Calculated properties

With PET-OMAD-S (machine-learned potential), we obtain for Bi2 P2 Sc1 Ti3 [P3m1] (P3m1 site ordering, fraction of unlike pairs = 24%) an average volume per atom of 19.0 Å3/atom.
With MACE-MPA-0 (machine-learned potential), we obtain for Lu4 O12 Rh1 Sc2 [P1] a Voigt–Reuss–Hill shear modulus of 56.90 GPa, an isotropic Young's modulus in the Voigt–Reuss–Hill (VRH) scheme of 150.4 GPa, a Poisson's ratio ν_H in the Hill approximation of 0.321, a polycrystalline longitudinal sound velocity of 5.322 km s⁻¹, a polycrystalline shear wave velocity of 2.731 km s⁻¹ and a Θ_D (elastic) of 393.2 K.
With PET-OMAD-S+D3(BJ) (machine-learned potential), we obtain for Ge2 H4 O2 S1 Se1 [Pc] (at 3 gigapascals) an average volume per atom of 12.0 Å3/atom.
With DFT (PBEsol), we obtain for Li2ZnSiTe4 [I-4] a min. optical phonon freq. at Γ (imag. as negative) of 38.61 1/cm.
With WC, we obtain for NaCl-type erbium phosphide (under biaxial strain of +3.6% in the (110) plane, other dimensions fixed) (remark: not the ground state) a calculated E_gap of 0.00 eV.
Calculations on In1 S2 Sb1 [P4/mmm] with DFT (PBEsol) yield a C12 of 61.55 GPa, a C44 of 7.98 GPa and a polycrystalline longitudinal sound velocity of 4.059 km s⁻¹.
Calculations on ZrTaNb6 [Amm2] with DFT (r2SCAN) yield a Θ_D (elastic) of 228.7 K.
Calculations on Co1 Hf4 Ru3 [Pmmm] (ε_biax = -0.5% in the (001) plane) with MS0 yield a calculated E_gap of 0.00 eV.
Calculations on Al1 Ru3 Sn1 Y1 [P6̄m2] with DFT (PBEsol) (remark: doubtful) yield an electronic density of states near the Fermi level (within about 0.2 eV) of 1.243 states/eV per atom.
Calculations on Nb8 Ta1 [I4/mmm] with MACE-MPA-0 (machine-learned potential) yield a C11 of 234.3 GPa, a C12 of 126.0 GPa, a C13 of 127.0 GPa, a C33 of 232.9 GPa and a C44 of -10.74 GPa.
With DFT (PBEsol), we obtain for In2 O7 Ti2 [C2/m] (ε_biax = -2% in the (001) plane) an E_strained − E_unstrained of 7.507 meV per atom and an average in-plane stress (tensile positive) of -4.302 GPa.
Calculations on N3 W4 [Cmmm] with DFT (r2SCAN) yield an average volume per atom of 11.1 Å3/atom.
Calculations on Br1 C1 N1 [Pmmn] with HSE06+D3 yield an average volume per atom of 23.9 Å3/atom.
Calculations on O12 Sb6 Te1 [R3̄] with HLE16 yield an average electronic part of the relative permittivity of 3.783, a zero-frequency electronic refractive index (directional average) of 1.945 and an optical birefringence (extraordinary minus ordinary) of 0.278.
Calculations on ordered Hf₀.₅Zr₁.₅MoSi₂ [Amm2] (under biaxial strain of +2% in the (001) plane, other dimensions fixed) with PET-OMAD-S (machine-learned potential) yield an E_strained − E_unstrained of 14.43 meV per atom and an average in-plane stress (tensile positive) of 6.651 GPa.
With MS2, we obtain for Co1 Cu5 [C2/m] a magnetization M of 0.30 μB/atom.
Calculations on Ti2ZnN [P63/mmc] (+3.38% shear strain between [0001] and [11-20]) with vdW-DF-cx yield an electronic density of states near the Fermi level (within about 0.2 eV) of 0.557 states/eV per atom.
Calculations on NaRuS2 [P-3m1] with r²SCAN-L yield a calculated E_gap of 0.00 eV.
Calculations on Cr1 Cu2 I6 [R3] with rev-vdW-DF2 yield an average volume per atom of 31.7 Å3/atom.
With PET-OMAD-S (machine-learned potential), we obtain for Cd1 Ga4 P4 S1 [R3m] (under biaxial strain of +1.5% in the (101̄0) plane, other dimensions fixed) an E_strained − E_unstrained of 5.247 meV per atom and an average in-plane stress (tensile positive) of 2.579 GPa.
With optB86b-vdW+SOC, we obtain for Co4 Ge3 Nb1 [I4/mmm] a magnetization M of 0.30 μB/atom.
With PET-OMAD-S (machine-learned potential), we obtain for Al3 As1 N2 [I4̄m2] (ε_biax = -0.75% in the (001) plane) a min. optical phonon freq. at Γ (imag. as negative) of 140.5 1/cm.
With PBEsol+DMFT, we obtain for Au4 Mg3 Mn1 [I4/mmm] (ε_biax = +2.25% in the (001) plane) a max. long-lived d moment (PM state) of 3.684 Bohr magnetons and a maximum instantaneous local moment of a d shell of 3.775 Bohr magnetons.
With rVV10, we obtain for C₂H₆Hg [P2₁/c] an average volume per atom of 10.6 Å3/atom.